First-principles data

According to r²SCAN, Cr2GeN in Cmcm has a maximum local moment m_max of 2.28 μ_B, a μ_0M_s of 0.00 T, an absolute spin polarisation at the Fermi level of 0.00 % and a magnetic energy difference ΔE = E_other − E_FM (lowest-energy other order) of -122 meV per magnetic atom. According to r²SCAN+D4, Hf2Te3 (hafnium telluride) in P3m1, No. 156 has a maximum local moment m_max of 0.07 μ_B, a μ_0M_s of 0.02 T and an absolute spin polarisation at the Fermi level of 26 %. At the r²SCAN+U+rVV10 level, VF4 in Pmna shows a maximum local moment m_max of 0.75 μ_B, a μ_0M_s of 0.00 T and a magnetic energy difference ΔE = E_other − E_FM (lowest-energy other order) of -8 meV per magnetic atom. At the r²SCAN level, LaZr2N4 (lanthanum zirconium nitride) in Fd-3m, No. 227 (remark: the magnetic order is undecided) shows a maximum local moment m_max of 0.12 μ_B, a μ_0M_s of 0.05 T, an absolute spin polarisation at the Fermi level of 21 % and a magnetic energy difference ΔE = E_other − E_FM (lowest-energy other order) of 2 meV per magnetic atom.